According to r²SCAN, Mo substituting for Al at the Σ5 (210)[001] symmetric tilt grain boundary in RuAl with the CsCl structure (most stable site, one solute atom per 1.19 nm²) has a distance between the molybdenum solute and its closest ruthenium neighbor of 2.55 Å, a distance between the molybdenum solute and its closest aluminum neighbor of 2.86 Å, a Bader charge of the molybdenum solute of 0.84 e and a volume of the Voronoi polyhedron around the Mo solute of 14.4 Å^3.